First-principles data

Mn2CoAl (space group P4mm) by r2SCAN -> N(E) within ~0.4 eV of EF 0.657 states/eV per atom, spin polarisation in the vicinity of the Fermi level -21.94 %, maximum site-projected spin moment 3.398 μB
Al1 Au8 (space group #12), neutral C interstitial, 27 atoms/cell by v2-sregTM -> N(E) within ~0.4 eV of EF 0.305 states/eV per atom
As3 Cu2 O1 U2 (space group #129) by SOGGA -> N(E) within ~0.4 eV of EF 1.345 states/eV per atom, spin polarisation in the vicinity of the Fermi level 80.56 %, maximum site-projected spin moment 2.115 μB
indium bismuthide (space group #129) by r2SCAN (remark: doubtful: it relaxed to a cell whose proportions differ from the given one's by over 8%) -> N(E) within ~0.4 eV of EF 0.286 states/eV per atom
Ba2 In1 Mg6 (space group #12), Ba-site La, 1 in every 8 substituted by r2SCAN -> N(E) within ~0.4 eV of EF 0.584 states/eV per atom
Co2 Cu3 Hf3 (space group #157), Co-site Ir, 1 in every 6 substituted by r²SCAN+rVV10 -> N(E) within ~0.4 eV of EF 0.701 states/eV per atom
ordered Zr0.25Ti0.75Pd3 (space group #123) by HSE06 -> N(E) within ~0.4 eV of EF 0.518 states/eV per atom
Zr3AgZn2 (space group P4/mmm) by r2SCAN -> N(E) within ~0.4 eV of EF 0.809 states/eV per atom